First-principles data

compound & space group & case & theory & remark & result \\
\hline
Pt2Se3Te & P21/m & sheet, 1 layer & HSE06+D3(BJ) & doubtful: this k-mesh is coarse for a metal & ionization energy 5.57 eV \\
Cu6AgPt & P4/mmm & neutral Pt on the Ag site (Pt_Ag), 32-atom cell & rev-vdW-DF2 & - & density of states within about 0.4 eV of the Fermi level 0.320 states/eV per atom \\
MoW3Ta3 & Cm & - & r²SCAN & - & density of states within about 0.4 eV of the Fermi level 0.620 states/eV per atom \\
Ba2HfSe4 & I4/mmm & - & PET-OMAD-S (machine-learned potential) & - & elastic constant C44 16.58 GPa; Poisson's ratio (Hill average) 0.294; longitudinal speed of sound in a polycrystal 3.726 km/s; transverse speed of sound in a polycrystal 2.012 km/s; elastic Debye temperature 214.6 K \\
Na2TlPS4 & I-42m & - & LDA & - & electron effective mass 0.56 electron masses \\
Ir3Fe & P4/mmm & substitutional Be impurity at the Ir site (Be_Ir) (site 1 of 2), 1 in 24 & SevenNet-0 (machine-learned potential) & - & substitution energy -0.54 eV \\
Ta2Cr2C3 & P-1 & substitutional W impurity at the Ta site (W_Ta), 1 in 10 & PET-OMAD-S (machine-learned potential) & - & substitution energy 1.49 eV \\
beta-MoB2 & - & substitutional Al impurity at the Mo site (Al_Mo), 1 in 8 & GGA-PBEsol & - & density of states within about 0.4 eV of the Fermi level 0.231 states/eV per atom \\